Computed values

a Si dangling bond (backed by three C) near the interface of SiO2 on the polar faces of 4H-SiC, 0.8 Å into the 4H-SiC from interface 1, the Si face, (0001), of 4H-SiC against SiO2, total charge 0, reaction: Si• + HF → Si-F + H | RPBE (remark: one path at one site in one model; the released atom ends up bonded, not free; more than one step, with one saddle converged; not checked against measurements) | barrier for the forward reaction 1.39 eV | energy of the transition state relative to the final state 2.56 eV